Calculated properties

Formula; System; Theory; Remark; Result
methylated a-SiO2 slab modeling SiOCH, bearing 2.8 Si-CH3 groups and 1.4 OH groups per nm²; "(tert-butylimido)tris(dimethylamido)tantalum adsorbed on a full inhibitor layer of (dimethylamino)trimethylsilane (bound by SiMe3(NMe2) + H* → SiC3H9* + C2H7N; 0.7 per nm²), 1.45 nm² supercell"; transition-state theory on ωB97M-V//r2SCAN+rVV10; "not checked against measurements; one patch of a glass that a learned potential made; the slab may have a lower form; with estimated vibrations"; "molecular desorption activation energy from the local Arrhenius slope at 250 °C 0.95 eV; log10(k_des/s⁻¹) for molecular desorption at 150 °C 8.4; log10(k_des/s⁻¹) for molecular desorption at 250 °C 10.6; log10(k_des/s⁻¹) for molecular desorption at 350 °C 12.0"
bare W(110); "MoOF4 adsorbed on a full inhibitor layer of bis(dimethylamino)dimethylsilane (bound by SiMe2(NMe2)2 → SiC4H12N* + C2H6N*; 1.3 per nm²), less one molecule per cell,, 1.48 nm² cell"; transition-state theory on rev-vdW-DF2//r2SCAN+rVV10; "not checked against measurements; with estimated vibrations"; "molecular desorption activation energy from the local Arrhenius slope at 400 °C 3.93 eV; log10(k_des/s⁻¹) for molecular desorption at 250 °C -19.4; log10(k_des/s⁻¹) for molecular desorption at 400 °C -10.9; log10(k_des/s⁻¹) for molecular desorption at 550 °C -5.6"
bare Ru(0001); "HfI4 adsorbed on a full inhibitor layer of trimethoxy(propyl)silane (bound by Si(nPr)(OMe)3 → SiC6H15O3* + ½ H2; 1.9 per nm²), 1.57 nm² cell"; transition-state theory on optB88-vdW//r2SCAN+rVV10; "not checked against measurements; with estimated vibrations"; "molecular desorption activation energy from the local Arrhenius slope at 250 °C 0.74 eV; log10(k_des/s⁻¹) for molecular desorption at 150 °C 9.0; log10(k_des/s⁻¹) for molecular desorption at 250 °C 10.7; log10(k_des/s⁻¹) for molecular desorption at 350 °C 11.8"
amorphous Si3N4 with 4.3 NH2 and 4.3 NH per nm²; MoF6 adsorbed, 1.16 nm² cell; transition-state theory on r2SCAN+rVV10; "not checked against measurements; one patch of a glass that a learned potential made; the slab has a lower form"; "molecular desorption activation energy from the local Arrhenius slope at 250 °C 1.09 eV; log10 of the prefactor of molecular desorption in s⁻¹ at 250 °C 17.6; log10(k_des/s⁻¹) for molecular desorption at 150 °C 4.5; log10(k_des/s⁻¹) for molecular desorption at 250 °C 7.0; log10(k_des/s⁻¹) for molecular desorption at 350 °C 8.7; log10(k_des/s⁻¹) for molecular desorption at 450 °C 9.9"